GeSi3C3Sn in P3m1, +1.2% biaxial strain in the (11-20) plane by GGA-PBE → lattice constant a 3.404 Å, lattice constant c 11.72 Å, density 4.443 g/cm³, mean distance to the nearest neighbour 2.011 Å, shortest distance from Sn to its first shell of neighbours 2.133 Å, longest distance from Sn to its first shell of neighbours 2.272 Å
Zn₃Ge₃P₄Br₄ in Imm2, on the lattice of Zn3Ge3P4Cl4 by GGA-PBE → mean distance to the nearest neighbour 2.439 Å, mean distance from the Br site to its first shell of neighbours 2.760 Å